## GdMg11Si12O35N (Pm)
r2SCAN meta-GGA results
remark: the magnetic order is undecided
largest atomic moment: 6.81 μB
magnetisation: 0.16 T
lead of parallel spins over the best other order: 0.0 meV per magnetic atom

## ThAlY<sub>3</sub>Ge<sub>3</sub>O<sub>14</sub> (R-3m, rhombohedral)
r2SCAN meta-GGA results
formation energy: -3.01 eV per atom

## Zn<sub>15</sub>Li<sub>17</sub>N<sub>16</sub> (Cmm2, orthorhombic), species: N2, start: crystal
r2SCAN meta-GGA results
remark: the crystal is unstable
energy to give off N2: -2.29 eV per molecule

## Ru<sub>15</sub>NiSi<sub>16</sub> (Fm-3m, cubic)
r2SCAN meta-GGA results
net magnetic moment: 0.00 μB per atom

## Ag<sub>2</sub>PtS (Cmcm, orthorhombic)
r2SCAN meta-GGA results
formation energy: -0.15 eV per atom

## LiGeO<sub>2</sub>F (Pm, monoclinic)
G0W0 with spin-orbit coupling results
computed band gap: 5.24 eV

## GaInNi<sub>2</sub> (P6<sub>3</sub>/mmc, hexagonal), (0001) surface plane
the study of adsorption in BEEF-vdW (on RPBE's structures) results
spread of the adsorption energy of C over BEEF-vdW's ensemble: 0.38 eV
spread of the adsorption energy of CH3 over BEEF-vdW's ensemble: 0.08 eV
spread of the adsorption energy of C less that of CH3 over BEEF-vdW's ensemble: 0.37 eV

## Ba7Ag8C32 (Pmmm)
r2SCAN+rVV10 results
mean surface energy of the equilibrium shape: 0.76 J/m²
share of the equilibrium shape on its main form of face: 69 %
flatness of the equilibrium shape: 4.81
elongation of the equilibrium shape: 1.12
sphericity of the equilibrium shape: 0.62
formation energy of a 5 nm particle: 0.030 eV per atom

## Rb7Er6IrS14 (R-3), (2-1-13) surface
r2SCAN meta-GGA results
surface energy: 0.51 J/m²

## pyrochroite MnO<sub>2</sub>H<sub>2</sub> (P-3m1, trigonal), scheme: MBD-FI, parts: layers
HSE06+MBD-FI (on r2SCAN+U+rVV10's structures) results
exfoliation energy in HSE06+MBD-FI: 33.2 meV/Å²

## AgSr<sub>2</sub>LiTe<sub>2</sub>F<sub>2</sub> (P-4m2, tetragonal)
HSE06 hybrid DFT results
formation energy: -2.29 eV per atom

## HoErOsB6 (Pbam)
r2SCAN+rVV10 results
volume: 10.4 Å³ per atom

## MnHAsO4·H2O (P21)
r2SCAN+U+rVV10 results
net magnetic moment: 0.00 μB per atom

## Al<sub>2</sub>CuAgO<sub>4</sub> (R-3m, rhombohedral), (10-14) surface plane
r2SCAN+rVV10 results
ionization potential: 4.63 eV

## KBiO3 (P-31c)
HSE06 hybrid DFT results
computed least direct gap: 2.81 eV
computed band gap with spin-orbit coupling: 2.81 eV
density: 5.74 g/cm³
energy above competing phases: 6 meV/atom
lab value: KBiO3 (phase not stated): band gap = 2.04 eV

## Ac2S3 (I-42d), (001) surface
r2SCAN meta-GGA results
semilocal ionisation energy: 4.73 eV
semilocal electron affinity: 2.07 eV